First-principles data

amorphous InGaZnO4, O atom (neighbours Zn at 1.92 Å (which has 4 O), In at 2.06 Å (5 O), In at 2.18 Å (6 O); 2.48 Å from the defect) at interstitial H (charge 0; as H on metal; nearest metals Zn at 1.7 Å, Zn at 1.8 Å, In at 2.4 Å, Zn at 2.5 Å and In at 3.2 Å) / HSE06 on r2SCAN geometries (remark: a learned potential made the glass; this form is never the stable one in HSE06) / isotropic ¹⁷O hyperfine coupling -15.3 MHz / principal ¹⁷O hyperfine value (smallest in size) 3.0 MHz / principal ¹⁷O hyperfine value (middle in size) 3.6 MHz / principal ¹⁷O hyperfine value (largest in size) -52.4 MHz